Computed values

We ran SevenNet-l3i5 (machine-learned potential) on thortveitite-type zinc diphosphate and found that its maximum zone-centre vibrational frequency of the computational cell is 1067 cm⁻¹.

When Y2HfZn3 [C2/m] is calculated with MACE-MPA-0 (machine-learned potential), the maximum zone-centre vibrational frequency of the computational cell is 160.2 cm⁻¹.